compound; system; functional; remark; quadrupolar coupling C_Q(²H) [MHz]; asymmetry parameter of the nuclear quadrupole interaction
InGaZnO₄ (amorphous, low density, 5.24 g/cm³); "H atom (neighbours In at 1.73 Å (which has 4 O); nearest O at 2.83 and 2.94 Å) at interstitial H (charge -1; as H on metal; nearest metals In at 1.7 Å, Ga at 3.1 Å, Ga at 3.5 Å, Zn at 3.7 Å and Ga at 3.7 Å)"; r2SCAN; "such values missed their lab check, which had only other elements; a learned potential made the glass; usually not the lowest form at this charge"; 0.058; 0.07